Computed values

gas-phase reaction Zr(NMe2)3(iPr-amd) → Zr(NMe2)3 + iPr-amd, iPr-amd: N,N'-diisopropylacetamidinato; PBE0-D3(BJ); d<sub>min</sub>(Zr-N) to the leaving ligand in the reactant 2.229 Å; longest Zr–N distance to the leaving group in the reactant 2.328 Å; total Wiberg-Mayer bond index to the leaving ligand 0.92; Bader charge of the leaving ligand in the reactant -0.67 e; non-ZPE-corrected dissociation energy to fragments in their unrelaxed geometries 519 kJ/mol